DFT results

SiClF3* → SiF3* + Cl* step on the Si-terminated IrSi(011) slab (axes b < a < c)
functional: r²SCAN+rVV10//rev-vdW-DF2
remark: the same calculation in rev-vdW-DF2 missed its lab check
forward barrier E_a,fwd, referenced to the adsorbed reactant: 0.54 eV
transition-state level on the energy profile, with the gas-phase reactant as zero: 0.14 eV

the reaction IrO(chd)* → Ir(chd)* + O* on Ir(211), chd: 1,3-cyclohexadiene
functional: r²SCAN+rVV10//rev-vdW-DF2
remark: this method puts whole depositions too far uphill
reaction energy with each species adsorbed separately: -1.02 eV

free pair of neutral argon and calcium atoms, lowest-lying state found, measured from the free-atom dissociation limit
functional: scalar-relativistic LDA
remark: not checked against measurements
pair interaction energy at an interatomic distance of 0.2 Å: 7080.7 eV
pair interaction energy at an interatomic distance of 0.25 Å: 4548.3 eV
pair interaction energy at an interatomic distance of 0.3 Å: 3059.2 eV
pair interaction energy at an interatomic distance of 0.35 Å: 2097.7 eV
pair interaction energy at an interatomic distance of 0.4 Å: 1490.9 eV
pair interaction energy at an interatomic distance of 0.45 Å: 1096.5 eV

fluorinated β-Ga2O3(010), with 11.6 F per nm², reaction Ga* + 3 F* + Al(CH3)3(g) → Ga vacancy + GaF2(CH3)(g) + AlF(CH3)2(g) at a top Ga atom (originally bonded to 3 F and 2 O), 1.37 nm² cell
functional: rev-vdW-DF2//r²SCAN+rVV10
remark: r2SCAN+rVV10 missed its lab check on which materials etch; the surface is metastable, as it has a lower form
total reaction energy per atom removed: 2.35 eV